Formula; Symmetry; System; Theory; Remark; Result
AcTaO4(010) surface; C2/c; against: InP; HSE06, as a correction to r²SCAN; -; "HSE06 ionisation potential (IP) 7.51 eV; E_vac − EC (HSE06) 1.69 eV"
LiF2(101) surface; Pnnm; -; HSE06, as a correction to r²SCAN+rVV10; -; "HSE06 ionisation potential (IP) 10.47 eV; electron affinity χ of the lowest-energy surface calculated with HSE06 6.42 eV"
GeSi11C12(010) surface; Pm; against: water; HSE06, as a correction to r²SCAN+rVV10; -; "HSE06 ionisation potential (IP) 6.22 eV; E_vac − EC (HSE06) 3.17 eV"
Mg3HfBe2B26(001) surface; P-1; -; HSE06, as a correction to r²SCAN+rVV10; the crystal distorts in a learned potential; "HSE06 ionisation potential (IP) 4.34 eV; E_vac − EC (HSE06) 3.17 eV"
ZnV2O6; Ccce; (010) surface; HSE06, as a correction to r²SCAN+rVV10; -; "HSE06 ionisation potential (IP) 9.51 eV; electron affinity χ of the lowest-energy surface calculated with HSE06 6.71 eV"
LiLaBi4O12(001) surface; P2_1/m; -; HSE06, as a correction to r²SCAN+rVV10; -; "HSE06 ionisation potential (IP) 9.02 eV; electron affinity χ of the lowest-energy surface calculated with HSE06 6.37 eV"
CsYZn2Te4(01-12) surface; P-3m1; -; HSE06, as a correction to r²SCAN+rVV10; -; "HSE06 ionisation potential (IP) 4.54 eV; electron affinity χ of the lowest-energy surface calculated with HSE06 2.95 eV"
Cd(OH)F; P212121; (010) surface, against: Si; HSE06, as a correction to r²SCAN+rVV10; edges about 1.0 eV higher on a face of like energy; "HSE06 ionisation potential (IP) 8.16 eV; E_vac − EC (HSE06) 4.34 eV"
Mg3CdTe4(110) surface; P-43m; against: water; HSE06, as a correction to r²SCAN+rVV10; -; "HSE06 ionisation potential (IP) 6.24 eV; E_vac − EC (HSE06) 3.34 eV"
Sc2Al2Si11C11O6(0001) surface; P3m1; -; HSE06, as a correction to r²SCAN+rVV10; -; "HSE06 ionisation potential (IP) 8.17 eV; E_vac − EC (HSE06) 5.67 eV"
TiV(PO4)3(01-12) surface; R-3; -; HSE06, as a correction to r²SCAN+U+rVV10; -; "HSE06 ionisation potential (IP) 10.28 eV; electron affinity χ of the lowest-energy surface calculated with HSE06 7.44 eV"
GdGaO3; Pnma; (010) surface, against: GaN; HSE06, as a correction to r²SCAN; about 0.7 eV less on a face of like energy; "HSE06 ionisation potential (IP) 7.69 eV; E_vac − EC (HSE06) 1.98 eV"
V2O5·3H2O(001) surface; C2; -; HSE06, as a correction to r²SCAN+rVV10; -; HSE06 ionisation potential (IP) 9.70 eV
Li2Ca5(CO3)6·2H2O(100) surface; P2_1/c; -; HSE06, as a correction to r²SCAN+rVV10; -; "HSE06 ionisation potential (IP) 4.64 eV; electron affinity χ of the lowest-energy surface calculated with HSE06 -2.40 eV"
CdZn7P16(001) surface; C2; -; HSE06, as a correction to r²SCAN; -; "HSE06 ionisation potential (IP) 4.81 eV; E_vac − EC (HSE06) 2.76 eV"
Na2Th8(CN2)5N8(0001) surface; R-3m; -; HSE06, as a correction to r²SCAN; -; "HSE06 ionisation potential (IP) 2.29 eV; E_vac − EC (HSE06) -0.59 eV"
TlIn4Al5F30; P-1; (001) surface; HSE06, as a correction to r²SCAN+rVV10; from the mean of two faces 0.5 eV apart; "HSE06 ionisation potential (IP) 11.90 eV; electron affinity χ of the lowest-energy surface calculated with HSE06 5.86 eV"
beryllium telluride(110) surface; F-43m; -; HSE06, as a correction to r²SCAN+rVV10; -; "HSE06 ionisation potential (IP) 5.66 eV; E_vac − EC (HSE06) 2.98 eV"
K2CuP; Cmcm; (010) surface; HSE06, as a correction to r²SCAN+rVV10; about 0.3 eV more on a face of like energy; "HSE06 ionisation potential (IP) 3.07 eV; E_vac − EC (HSE06) 1.19 eV"
Rb2LiCuSeS(111) surface; Pmm2; -; HSE06, as a correction to r²SCAN+rVV10; a learned potential puts a cut that couldn't be used 0.09 J/m² lower; "HSE06 ionisation potential (IP) 3.73 eV; electron affinity χ of the lowest-energy surface calculated with HSE06 1.54 eV"
NdSm2Ta3O12; C2/c; (010) surface, against: SiC; HSE06, as a correction to r²SCAN; 4f levels left out; "HSE06 ionisation potential (IP) 8.28 eV; E_vac − EC (HSE06) 2.62 eV"
LiMgGeS3; P-31m; (0001) surface, against: water; HSE06, as a correction to r²SCAN+rVV10; -; "HSE06 ionisation potential (IP) 4.69 eV; E_vac − EC (HSE06) 1.50 eV"
DyLuCu2O4(10-10) surface; P-3m1; -; HSE06, as a correction to r²SCAN+rVV10; 4f levels left out; "HSE06 ionisation potential (IP) 5.77 eV; E_vac − EC (HSE06) 1.83 eV"
M'-YTaO4; P2/c; (010) surface, against: SiC; HSE06, as a correction to r²SCAN; -; "HSE06 ionisation potential (IP) 8.67 eV; E_vac − EC (HSE06) 2.90 eV"
NaSi3BO8; P-1; (001) surface; HSE06, as a correction to r²SCAN+rVV10; -; "HSE06 ionisation potential (IP) 9.28 eV; E_vac − EC (HSE06) 2.02 eV"
K2LiCuTe2(100) surface; P-4m2; atoms: as cut; HSE06, as a correction to r²SCAN+rVV10; from the mean of two faces 0.7 eV apart; "HSE06 ionisation potential (IP) 4.25 eV; E_vac − EC (HSE06) 1.89 eV"
sodium dichromate(0001) surface; P-3; -; HSE06, as a correction to r²SCAN+rVV10; -; "HSE06 ionisation potential (IP) 9.55 eV; E_vac − EC (HSE06) 6.68 eV"
Be3Zn5As4I4; P1; (011) surface, against: water; HSE06, as a correction to r²SCAN+rVV10; -; "HSE06 ionisation potential (IP) 5.75 eV; E_vac − EC (HSE06) 2.74 eV"
Pr6OsBr10(001) surface; P-1; -; HSE06, as a correction to r²SCAN+rVV10; 4f levels left out; "HSE06 ionisation potential (IP) 4.24 eV; E_vac − EC (HSE06) 3.76 eV"
trirutile-type LiNbMoO6(001) surface; -; -; HSE06, with the vacuum from r²SCAN+rVV10; -; "HSE06 ionisation potential (IP) 7.23 eV; electron affinity χ of the lowest-energy surface calculated with HSE06 3.75 eV"
TiMo2O7F2(001) surface; C2/c; -; HSE06, as a correction to r²SCAN+rVV10; "from the mean of two faces 0.7 eV apart; the crystal distorts in a learned potential"; "HSE06 ionisation potential (IP) 9.86 eV; electron affinity χ of the lowest-energy surface calculated with HSE06 6.81 eV"
inverse perovskite Ba3SiO(010) surface; -; -; HSE06, as a correction to r²SCAN+rVV10; from the mean of two faces 0.4 eV apart; "HSE06 ionisation potential (IP) 1.95 eV; E_vac − EC (HSE06) 1.35 eV"